DFT results

Calculations on the gas-phase dissociative ionization e⁻ + Hf(MeCp)(NMe2)3 → Hf(NMe2)3⁺ + MeCp + 2 e⁻ with B2GP-PLYP-D3(BJ)//ωB97X-D3(BJ) (remark: not checked against measurements) yield a thermodynamic threshold (T = 0 K) of 9.65 eV.

With PBE0-D3(BJ)//ωB97X-D3(BJ), we obtain for the gas-phase dissociative ionization e⁻ + CrCp → Cr⁺ + Cp + 2 e⁻ (remark: not checked against measurements) a thermodynamic threshold (T = 0 K) of 9.33 eV.

Calculations on the gas-phase dissociative ionization e⁻ + Pt(MeCp)Me3 → PtMe3 + MeCp⁺ + 2 e⁻ with PBE0-D3(BJ)//ωB97X-D3(BJ) (remark: not checked against measurements; a ground state's spin is unsure) yield a thermodynamic threshold (T = 0 K) of 11.05 eV.

Calculations on the gas-phase dissociative electron attachment e⁻ + SiMe2(NH2)2 → SiMe(NH2)2⁻ + CH3 with r²SCAN-D4//ωB97X-D3(BJ) (remark: not checked against measurements) yield a thermodynamic threshold (T = 0 K) of 3.06 eV.

With r²SCAN-D4//ωB97X-D3(BJ), we obtain for the gas-phase dipolar dissociation e⁻ + LaF → La⁺ + F⁻ + e⁻ (remark: not checked against measurements; an atom's spin-orbit lowering may be too small) a thermodynamic threshold (T = 0 K) of 8.86 eV.

Calculations on the gas-phase dissociative electron attachment e⁻ + ZnCl(OtBu) → Zn(OtBu) + Cl⁻ with r²SCAN-D4//ωB97X-D3(BJ) (remark: not checked against measurements) yield a thermodynamic threshold (T = 0 K) of 0.88 eV.

Calculations on the gas-phase dissociative electron attachment e⁻ + TaMe → Ta + CH3⁻ with PBE0-D3(BJ)//ωB97X-D3(BJ) (remark: not checked against measurements; an atom's spin-orbit lowering may be too small) yield a thermodynamic threshold (T = 0 K) of 2.61 eV.

Calculations on the gas-phase EI fragmentation IrO$_{2}$Br + e⁻ → [IrOBr]⁺ + O + 2e⁻ with CCSD(T)//ωB97X-D3(BJ) (remark: not checked against measurements; some of this molecule's thresholds have a large triples correction; spin-contaminated) yield a thermodynamic threshold (T = 0 K) of 14.87 eV.